DFT results

C₄H₂BrIN₂ in Pnma, no. 62 by r2SCAN+rVV10 => magnitude of the Br quadrupole coupling constant 579 MHz, maximum bromine nuclear quadrupole resonance (NQR) frequency 290 MHz
Al1 Ba1 Ni1 in P2₁3, no. 198 by DFT-r2SCAN => magnitude of the Ni quadrupole coupling constant 15.7 MHz, maximum nickel nuclear quadrupole resonance (NQR) frequency 7.84 MHz, electric field gradient (EFG) V_zz at aluminum nuclei 3.40 ×10²¹ V/m², η of the EFG at Al 0.00, magnitude of the Al quadrupole coupling constant 12.1 MHz, maximum aluminum nuclear quadrupole resonance (NQR) frequency 3.62 MHz
Bi1 In2 Mg1 in P4/mmm, no. 123 by r2SCAN+rVV10 => magnitude of the In quadrupole coupling constant 117 MHz, maximum indium nuclear quadrupole resonance (NQR) frequency 18.5 MHz, electric field gradient (EFG) V_zz at bismuth nuclei 48.4 ×10²¹ V/m², η of the EFG at Bi 0.00, magnitude of the Bi quadrupole coupling constant 494 MHz, maximum bismuth nuclear quadrupole resonance (NQR) frequency 82.3 MHz
Sr2Mn3(HPO4)2(PO4)2 in P21/c by r2SCAN+U => magnitude of the H quadrupole coupling constant 0.134 MHz, maximum hydrogen nuclear quadrupole resonance (NQR) frequency 0.105 MHz